crystal; symmetry; functional; remark; result
wurtzite-derived BeSiN2(110); -; r²SCAN; may be polar; surface energy 2.73 J/m2
K2Se3; Cmc21; DD-r2SCANH with spin-orbit coupling; -; excess of the least direct gap over the band gap by DD-r2SCANH 0.10 eV